Simulation summary

[DFT-r2SCAN] (0001)-oriented rhombohedral Sc4IrZnGa2 surface (space group R-3m, rhombohedral), outermost layer a half layer of Zn, subsurface Sc: vacuum work function = 3.59 eV